[r2SCAN] Tb7CoI12 in R-3 (remark: 4f moments left out): net magnetic moment = 0.0 μB per atom
[r2SCAN] Ni12CuGe3 in P4/mmm: bulk modulus = 210 GPa